Formula  System  Theory  Remark  Result
amorphous In-Zn mixed oxide with a molar In-to-Zn ratio of 2:1  O atom (bonded to 1 In and 2 Zn; 2.99 Å from the defect) at an O vacancy (charge +2; the missing O was bonded to 4 In; nearest metals In at 2.3 Å, In at 2.4 Å, In at 2.5 Å, In at 2.8 Å and Zn at 3.4 Å)  DFT-r2SCAN  such values missed their lab check; a learned potential made the glass  quadrupole coupling C_Q of ¹⁷O 6.15 MHz; field-gradient asymmetry η 0.73
amorphous In-Ga-Zn-O (In:Ga:Zn = 5:1:3)  O atom (bonded to 2 In and 2 Zn; 2.52 Å from the defect) at interstitial H (charge +1; as a hydroxyl; nearest metals In at 2.5 Å, In at 2.6 Å, Zn at 2.6 Å, In at 2.7 Å and Zn at 2.7 Å)  HSE06 on r2SCAN geometries  such values missed their lab check; a learned potential made the glass  quadrupole coupling C_Q of ¹⁷O -2.12 MHz
a-Ga₂O₃  O atom (bonded to 4 Ga at 1.86 to 2.25 Å), defect-free, melt-quenched sample 7  r2SCAN with semicore states  such values missed their lab check; a learned potential made the glass  quadrupole coupling C_Q of ¹⁷O -4.20 MHz
a-InGaZnO₄ (low density, 5.53 g/cc)  O atom (bonded to 1 In, 1 Ga and 2 Zn; 3.60 Å from the defect) at two interstitial H from a split H2 (charge 0; as one H on metal and a hydroxyl; the metals nearest to either H are Zn at 1.6 Å, Ga at 2.4 Å, Zn at 2.5 Å, Ga at 2.6 Å and Zn at 2.7 Å)  HSE06 on r2SCAN geometries  such values missed their lab check; a learned potential made the glass  quadrupole coupling C_Q of ¹⁷O 3.87 MHz
amorphous Ga-Zn mixed oxide with a molar Ga-to-Zn ratio of 5:1  O atom (bonded to 2 Ga and 1 Zn; 3.79 Å from the defect) at interstitial H (charge -1; as a hydroxyl; nearest metals Ga at 2.3 Å, Ga at 2.4 Å, Ga at 2.6 Å, Zn at 2.7 Å and Ga at 3.1 Å)  DFT-r2SCAN  such values missed their lab check; a learned potential made the glass; metals trap two of the electrons  quadrupole coupling C_Q of ¹⁷O 3.56 MHz; field-gradient asymmetry η 0.45
amorphous In-Ga mixed oxide with a molar In-to-Ga ratio of 2:1  O atom (bonded to 2 In and 1 Ga; 2.69 Å from the defect) at an O vacancy holding two H (charge +2; as one H on metal and a hydroxyl; the missing O was bonded to 4 In; nearest metals In at 2.1 Å, In at 2.2 Å, In at 2.5 Å, In at 2.6 Å and Ga at 3.6 Å)  DFT-r2SCAN  such values missed their lab check; a learned potential made the glass  quadrupole coupling C_Q of ¹⁷O 6.09 MHz; field-gradient asymmetry η 0.32
amorphous In-Ga-Zn-O (In:Ga:Zn = 1:1:4)  O atom (bonded to 4 Zn; 2.94 Å from the defect) at an O vacancy (charge 0; the missing O was bonded to 2 Ga and 2 Zn; nearest metals Ga at 1.5 Å, Ga at 1.6 Å, Zn at 2.5 Å, Zn at 2.8 Å and Zn at 3.3 Å)  DFT-r2SCAN  such values missed their lab check; a learned potential made the glass; includes a lasting rearrangement of the glass; the sign means little, as η is near 1  quadrupole coupling C_Q of ¹⁷O -2.15 MHz; field-gradient asymmetry η 0.93
amorphous In-Ga mixed oxide with a molar In-to-Ga ratio of 1:1  O atom (bonded to 1 In and 3 Ga; to 3 Ga without the defect; 3.38 Å from the defect) at an O vacancy (charge 0; the missing O was bonded to 1 In and 2 Ga; nearest metals Ga at 1.5 Å, Ga at 1.7 Å, In at 2.3 Å, In at 3.5 Å and In at 3.6 Å)  HSE06 on r2SCAN geometries  such values missed their lab check; a learned potential made the glass; the sign means little, as η is near 1  quadrupole coupling C_Q of ¹⁷O -3.93 MHz
amorphous In-Ga-Zn oxide (In:Ga:Zn = 2:3:1)  O atom (bonded to 2 In and 1 Ga at 2.00 to 2.09 Å), defect-free, quenched sample 8  LAK on r2SCAN geometries  such values missed their lab check; a learned potential made the glass  quadrupole coupling C_Q of ¹⁷O 3.24 MHz
amorphous In-Ga-Zn oxide (In:Ga:Zn = 3:1:1)  O atom (bonded to 3 In and 1 Zn; 3.06 Å from the defect) at an O vacancy holding two H (charge +2; as one H on metal and a hydroxyl; the missing O was bonded to 3 In and 1 Zn; nearest metals In at 2.1 Å, In at 2.2 Å, Zn at 2.7 Å, In at 2.7 Å and Zn at 2.9 Å)  DFT-r2SCAN  such values missed their lab check; a learned potential made the glass  quadrupole coupling C_Q of ¹⁷O 1.46 MHz; field-gradient asymmetry η 0.67
amorphous In-Zn oxide (In:Zn = 5:1)  O atom (bonded to 4 In; 3.07 Å from the defect) at interstitial H (charge -1; as H on metal; nearest metals In at 1.9 Å, In at 1.9 Å, In at 3.1 Å, In at 3.3 Å and Zn at 3.4 Å)  DFT-r2SCAN  such values missed their lab check; a learned potential made the glass; usually not the lowest form at this charge  quadrupole coupling C_Q of ¹⁷O 2.06 MHz; field-gradient asymmetry η 0.59
amorphous Ga-Zn mixed oxide with a molar Ga-to-Zn ratio of 1:5  O atom (bonded to 4 Zn; 2.84 Å from the defect) at an O vacancy with one H 2.8 Å away (charge -1; as H on metal; the missing O was bonded to 1 Ga and 2 Zn; the metals nearest to the vacant site are Zn at 1.5 Å, Ga at 1.6 Å, Zn at 1.9 Å, Zn at 3.2 Å and Zn at 3.5 Å)  LAK on r2SCAN geometries  such values missed their lab check; a learned potential made the glass; metals trap two of the electrons, and in HSE06 such forms are almost never as stable as charge +1; the sign means little, as η is near 1  quadrupole coupling C_Q of ¹⁷O -2.06 MHz
amorphous In-Ga-Zn-O (In:Ga:Zn = 4:1:1)  O atom (bonded to 3 In and 2 Zn; 2.73 Å from the defect) at interstitial H (charge -1; as H on metal; nearest metals Ga at 1.6 Å, In at 2.0 Å, In at 3.1 Å, In at 3.3 Å and In at 3.4 Å)  DFT-r2SCAN  such values missed their lab check; a learned potential made the glass; usually not the lowest form at this charge; includes a lasting rearrangement of the glass  quadrupole coupling C_Q of ¹⁷O -2.46 MHz; field-gradient asymmetry η 0.69
amorphous Ga-Zn oxide (Ga:Zn = 1:2)  O atom (bonded to 2 Ga and 1 Zn at 1.84 to 1.94 Å), defect-free, quenched sample 7  LAK on r2SCAN geometries  such values missed their lab check; a learned potential made the glass  quadrupole coupling C_Q of ¹⁷O 4.58 MHz
amorphous In-Ga mixed oxide with a molar In-to-Ga ratio of 3:1  O atom (bonded to 2 Ga at 1.81 to 1.85 Å), defect-free, melt-quenched sample 6  LAK on r2SCAN geometries  such values missed their lab check; a learned potential made the glass  quadrupole coupling C_Q of ¹⁷O -3.87 MHz
amorphous Ga-Zn mixed oxide with a molar Ga-to-Zn ratio of 1:1  O atom (bonded to 2 Ga and 1 Zn; 3.13 Å from the defect) at interstitial H (charge -1; as a hydroxyl; nearest metals Ga at 2.5 Å, Zn at 2.6 Å, Zn at 2.8 Å, Zn at 2.8 Å and Ga at 3.1 Å)  HSE06 on r2SCAN geometries  such values missed their lab check; a learned potential made the glass; metals trap two of the electrons; includes a lasting rearrangement of the glass  quadrupole coupling C_Q of ¹⁷O 5.46 MHz
amorphous In-Ga-Zn-O (In:Ga:Zn = 1:3:6)  O atom (bonded to 2 Ga and 1 Zn; 2.89 Å from the defect) at an O vacancy holding one H (charge -1; as H on metal; the missing O was bonded to 2 Ga and 2 Zn; nearest metals Zn at 1.8 Å, Zn at 2.2 Å, Ga at 2.7 Å, Ga at 3.1 Å and Ga at 3.4 Å)  HSE06 on r2SCAN geometries  such values missed their lab check; a learned potential made the glass; it may ionize in a larger cell; metals trap two of the electrons, and in HSE06 such forms are almost never as stable as charge +1  quadrupole coupling C_Q of ¹⁷O 5.31 MHz
amorphous Ga-Zn mixed oxide with a molar Ga-to-Zn ratio of 2:1  O atom (bonded to 2 Ga and 1 Zn at 1.82 to 1.98 Å) (the higher in coupling of 2 such), defect-free, melt-quenched sample 8  LAK on r2SCAN geometries  such values missed their lab check; a learned potential made the glass  quadrupole coupling C_Q of ¹⁷O 5.61 MHz
amorphous In-Ga-Zn-O (In:Ga:Zn = 2:1:3)  O atom (bonded to 1 In and 2 Zn; 2.74 Å from the defect) at interstitial H (charge +1; as a hydroxyl; nearest metals Zn at 2.4 Å, Zn at 2.5 Å, Zn at 2.6 Å, Ga at 2.9 Å and Zn at 3.2 Å)  DFT-r2SCAN  such values missed their lab check; a learned potential made the glass; includes a lasting rearrangement of the glass  quadrupole coupling C_Q of ¹⁷O 3.54 MHz; field-gradient asymmetry η 0.52
amorphous In-Ga-Zn-O (In:Ga:Zn = 10:1:1)  O atom (bonded to 3 In at 2.11 to 2.17 Å), defect-free, melt-quenched sample 7  r2SCAN with semicore states  such values missed their lab check; a learned potential made the glass; the sign means little, as η is near 1  quadrupole coupling C_Q of ¹⁷O 2.01 MHz
amorphous In-Ga-Zn oxide (In:Ga:Zn = 1:1:2)  O atom (bonded to 1 In, 1 Ga and 1 Zn; 3.54 Å from the defect) at interstitial H (charge -1; as a hydroxyl; nearest metals Zn at 2.2 Å, In at 2.4 Å, Zn at 2.4 Å, Zn at 2.7 Å and Zn at 3.0 Å)  DFT-r2SCAN  such values missed their lab check; a learned potential made the glass; it may ionize in a larger cell; metals trap two of the electrons, and in HSE06 such forms are almost never as stable as charge +1  quadrupole coupling C_Q of ¹⁷O 4.36 MHz; field-gradient asymmetry η 0.66
amorphous In-Ga-Zn oxide (In:Ga:Zn = 3:2:1)  O atom (bonded to 3 In and 1 Ga; 2.93 Å from the defect) at an O vacancy (charge 0; the missing O was bonded to 1 In and 2 Ga; nearest metals In at 1.7 Å, Ga at 1.8 Å, Ga at 2.6 Å, Ga at 3.1 Å and In at 3.8 Å)  LAK on r2SCAN geometries  such values missed their lab check; a learned potential made the glass; the sign means little, as η is near 1  quadrupole coupling C_Q of ¹⁷O -1.84 MHz
amorphous In-Zn mixed oxide with a molar In-to-Zn ratio of 1:2  O atom (bonded to 2 In and 1 Zn at 1.95 to 2.10 Å), defect-free, melt-quenched sample 7  LAK on r2SCAN geometries  such values missed their lab check; a learned potential made the glass  quadrupole coupling C_Q of ¹⁷O 4.48 MHz
amorphous In-Ga mixed oxide with a molar In-to-Ga ratio of 1:2  O atom (bonded to 1 In and 2 Ga at 1.84 to 2.12 Å) (the higher in coupling of 2 such), defect-free, melt-quenched sample 4  LAK on r2SCAN geometries  such values missed their lab check; a learned potential made the glass; the sign means little, as η is near 1  quadrupole coupling C_Q of ¹⁷O -4.50 MHz